Calculations on a N_O center in MgO (charge 0, spin 1/2, about D3d symmetry, nucleus: O with 6 Mg at 2.08 to 2.11 Å, 3.01 Å from the atom with the most spin, mean of 6 alike) with DD-PBE0 on HSE06 geometries yield an isotropic ¹⁷O HFCC of 1.70 MHz, a ¹⁷O anisotropic HFCC A_aniso (A∥ = A_iso + 2A_aniso) of -0.11 MHz, a ¹⁷O quadrupole coupling constant of 0.36 MHz and a Voronoi spin population of the atom of -0.002 electrons.